{"formula": "rock-salt YN", "case": "Sc-on-Y substitution, site fraction 1/16", "xc": "HSE06", "computed maximum gap around the Fermi energy [eV]": 1.102, "computed energy gap between occupied and unoccupied states [eV]": 1.102, "experimental value": "undoped YN (Fm-3m): band gap = 1.5 eV"}
{"formula": "Ti3RhPt2", "case": "slab cut parallel to the (110) plane, ~8 Å slab cut parallel to {110} of the tetragonal parent structure, with Au occupying the outermost Pt sites", "xc": "HISS", "computed energy band gap [eV]": 0.00}
{"formula": "PtFeO2", "case": "slab cut parallel to the (11-20) plane, ca. 8 Å thick, in the ordered crystal's own setting, outermost Fe sites occupied by Co", "xc": "BEEF-vdW", "net magnetization [Bohr magnetons per atom]": 0.36}
{"formula": "TaWMo3", "sg": "I4mm", "case": "Nb-on-W substitution, site fraction 1/5", "xc": "HSE06", "substitution energy E_sub [eV]": -0.34}
{"formula": "hexagonal Nb5Ge3", "xc": "HISS", "DOS near EF (about ±0.4 eV) [states/eV per atom]": 0.467}
{"formula": "InGaAlSb3", "sg": "P3m1", "xc": "PET-OMat-S (machine-learned potential)", "VRH shear modulus G [GPa]": 22.69, "polycrystalline Young's modulus (Hill) [GPa]": 57.68, "second-order elastic constant C11 [GPa]": 75.24, "second-order elastic constant C12 [GPa]": 26.88, "second-order elastic constant C13 [GPa]": 22.42, "second-order elastic constant C33 [GPa]": 84.40}
{"formula": "Ge2SeTe", "case": "sheet, under +0.75% of biaxial strain in its plane", "xc": "PBEsol", "computed maximum gap around the Fermi energy [eV]": 0.641, "computed energy gap between occupied and unoccupied states [eV]": 0.641}
{"formula": "TaMo", "sg": "P4/nmm", "case": "neutral O interstitial defect, supercell size: 32 atoms", "xc": "r²SCAN+rVV10", "DOS near EF (about ±0.4 eV) [states/eV per atom]": 0.630}